First-principles data

* Cl<sub>6</sub>KNaU (Cm): MACE-MPA-0 (machine-learned potential) formation energy -2.0 eV/atom; vs experiment: Cl6KNaU (phase not stated): formation enthalpy = -452 kcal/mol (298 K)
* LaPt2P (Cmmm): HSE06 (remark: doubtful: it includes the strain energy of another functional's geometry) formation energy -1.3 eV/atom
* PtS<sub>6</sub>SnZr (P3m1): MVS mean electron effective mass 0.67 m_e
* Au<sub>3</sub>Ir<sub>3</sub>Mo<sub>2</sub> (Pmmn): PBEsol density of states within about 0.4 eV of the Fermi level 0.816 states/eV per atom
* SrCaSe4 (C2/m): PBEsol density of states within about 0.2 eV of the Fermi level 0.422 states/eV per atom, shear modulus (Hill average) 12.69 GPa, Young's modulus (Hill average) 35.01 GPa, Poisson's ratio (Hill average) 0.379, longitudinal speed of sound in a polycrystal 3.822 km/s, transverse speed of sound in a polycrystal 1.686 km/s
* MgZrCoIn (F-43m): mTASK mean electron effective mass 1.18 m_e
* W3Co2Al3 (P-62m): PBEsol volume 14 Å³/atom
* Ba<sub>3</sub>Ga<sub>2</sub>O<sub>6</sub> (I4/mmm): r²SCAN hole mass (harmonic mean over directions) 1.204 m_e
* CdPrSe<sub>3</sub>Tl (Cmcm): HISS net magnetic moment 0.3 μB/atom
* As<sub>2</sub>KMg<sub>4</sub>P (P4/mmm), at 4 GPa: PET-OMAD-S (machine-learned potential) volume 22 Å³/atom
* B<sub>2</sub>O<sub>6</sub>ScV (R-3): HSE06 volume 9 Å³/atom
* AgAuSn8 (C222): r²SCAN formation energy 0.1 eV/atom